evGW@r2SCAN gives a neutral Br vacancy (V_Br) in BrK₃O (P4/mbm) (periodic cell with 30 atoms) a computed energy gap between occupied and unoccupied states of 1.827 eV.
HLE16 predicts that a neutral Cl vacancy in Ba4As2ClI (P2/m) (32-atom cell) has a computed energy gap between occupied and unoccupied states of 1.110 eV.